Simulation summary

Q: What does LAK on r2SCAN geometries give for an In atom (bonded to 5 O; 2.82 Å from the defect) at interstitial H (charge -1; as H on metal; nearest metals In at 1.8 Å, In at 2.1 Å, In at 2.3 Å, In at 2.8 Å and In at 3.5 Å) in a-InGaO (In:Ga = 3:1) (remark: such values missed their lab check, which had only other elements; a learned potential made the glass; usually not the lowest form at this charge)?
A: The quadrupole coupling C_Q of ¹¹⁵In is -162 MHz.

Q: What does LAK on r2SCAN geometries give for an In atom (bonded to 6 O at 2.11 to 2.44 Å) in amorphous phase of In-Ga-Zn-O with 3:2:1 cation stoichiometry (non-defective cell, melt-quench realization 5) (remark: such values missed their lab check, which had only other elements; a learned potential made the glass)?
A: The quadrupole coupling C_Q of ¹¹⁵In is 217 MHz.